{"formula": "palladium bismuth manganese oxide Pd3Bi2MnO8", "sg": "P-1, No. 2", "case": "Cd atom occupying a Bi lattice site (Cd_Bi), sublattice concentration 1/4", "xc": "r2SCAN+rVV10", "density of states within about 0.4 eV of the Fermi level [states/eV per atom]": 0.081, "spin polarisation near the Fermi level [%]": 1.28, "net spin moment of the cell [μB]": 5.864, "largest spin moment on one atom [μB]": 2.660}
{"formula": "RuPdGa2", "sg": "Fm-3m", "case": "(110) surface, 6.4 Å film", "xc": "DFT (LDA)", "work function [eV]": 5.09}